First-principles data

At the harmonic transition-state theory on optB88-vdW//rev-vdW-DF2 level, the reaction ZnCl2* → ZnCl* + Cl* on W(110) (remark: the same calculation in rev-vdW-DF2 missed its lab check on barriers; no saddle was found on the path; a reactant or product has no intact minimum) shows a log10 k_b (s⁻¹ per site, unit coverages) at 300 °C of 6.7.
According to harmonic transition-state theory on optB88-vdW//rev-vdW-DF2, the dissociation of adsorbed SiH2OCH(CH3)2 into adsorbed SiHOCH(CH3)2 and adsorbed H on the Si-terminated (021) surface of C49-TiSi2 (indexed with a < c < b) (remark: the same calculation in rev-vdW-DF2 missed its lab check on barriers; the surface itself rearranges) has a log10 k_b (s⁻¹ per site, unit coverages) at 300 °C of 8.7.
At the harmonic transition-state theory on RPBE//rev-vdW-DF2 level, the reaction Ta(HN(CH3)2)(N(CH3)2)3(NH2)* → Ta(N(CH3)2)3(NH2)* + HN(CH3)2* on N-terminated ε-TaN(10-11) (remark: only an estimate, as no saddle converged; a reactant or product has no intact minimum) shows a log10 k_b (s⁻¹ per site, unit coverages) at 300 °C of -9.8.
At the harmonic transition-state theory on r2SCAN+rVV10//rev-vdW-DF2 level, cleavage of Ti(C2H5)F3* into TiF3* and C2H5* on γ-TiAl(110) terminated by Al (remark: the same calculation in rev-vdW-DF2 missed its lab check on barriers; the energy of spin polarization is rev-vdW-DF2's; the slab's lower magnetic state isn't used) shows a log10 k_b (s⁻¹ per site, unit coverages) at 300 °C of 10.2.
At the harmonic transition-state theory on optB88-vdW//rev-vdW-DF2 level, splitting of Al(CH2CHCH2)(C2H5)2* into Al(CH2CHCH2)(C2H5)* + C2H5* on the mixed aluminum/cobalt-terminated CoAl(110) surface (remark: the same calculation in rev-vdW-DF2 missed its lab check on barriers; close to its periodic image, so may depend on the cell's size; the barrier may be far too high, as the path may not begin at the reactant's lowest pose; the path may not begin at the reactant's pose) shows a log10 k_b (s⁻¹ per site, unit coverages) at 300 °C of 6.2 and a log10 of the reaction probability per gas-surface collision at 300 °C of 0.0.
According to harmonic transition-state theory on rev-vdW-DF2, *BH2N(C(CH3)(NCH3))(CH3) → *BHN(C(CH3)(NCH3))(CH3) + *H over Ru(10-15) (remark: this method missed its lab check on barriers; a bond is so stretched that an adsorbate may be little more than its pieces) has a log10 k_b (s⁻¹ per site, unit coverages) at 300 °C of 8.1.
At the harmonic transition-state theory on optB88-vdW//rev-vdW-DF2 level, the reaction BH* → B* + H* on Rh(111) precovered with 13.9 F per nm² (1.01 nm² cell) (remark: the same calculation in rev-vdW-DF2 missed its lab check on clean surfaces' barriers; an adsorbed atom has sunk below the surface; only an estimate, as no saddle converged) shows a log10 k_b (s⁻¹ per site, unit coverages) at 300 °C of 8.9.
At the harmonic transition-state theory on optB88-vdW//rev-vdW-DF2 level, Mo(OH)Cl4* → MoCl4* + OH* on Si-terminated tetragonal MoSi2(112) (remark: the same calculation in rev-vdW-DF2 missed its lab check on barriers; no saddle was found on the path; further bonds break past the saddle) shows a log10 k_b (s⁻¹ per site, unit coverages) at 300 °C of 9.1.